DFT results

crystal & symmetry & functional & formation energy [eV/atom] \\
\hline
GdAgGe & P-62m, No. 189 & DFT (r2SCAN) & -0.67 \\